Formula  Case  Functional  Remark  ¹⁷O quadrupolar coupling constant C_Q [MHz]
amorphous InGaZnO4 (cooled at 270 K/ps)  O atom (bonded to 3 In at 2.12 to 2.18 Å), defect-free, quenched sample 1  r2SCAN with semicore states  such values missed their lab check; a learned potential made the glass  4.04